Computed values

Within r²SCAN, SrGdRh4 in F-43m is found to have a lowest antisite pair formation energy of -0.21 eV.